Calculated properties

A neutral Al vacancy (site 4 of 7) in Al₁₃Os₄ [P1̄] (34-site supercell) was studied in AM05, where its density of states within about 0.4 eV of the Fermi level equals 0.325 states/eV per atom.
Within DFT-PBEsol, Ti incorporated on the Ta sublattice in TaNb₃C₄ [Pmm2] (1 in every 4 substituted) is found to have a density of states within about 0.4 eV of the Fermi level of 0.244 states/eV per atom.
Within r2SCAN+rVV10, B2 AlRu [Pm-3m] is found to have a density of states within about 0.4 eV of the Fermi level of 0.703 states/eV per atom.
As incorporated on the Sn sublattice in RuSn₂ [I4/mcm] (6.25% As-doped) was studied in DFT-PBEsol, where its density of states within about 0.4 eV of the Fermi level equals 0.591 states/eV per atom.